Calculated properties

WC gives In4SiGeS2Te4 (space group Amm2) (remark: doubtful: it includes the strain energy of another functional's geometry) an energy of mixing from In2GeSTe2 and In2SiSTe2 in the I4mm structure of -0.806 meV/atom.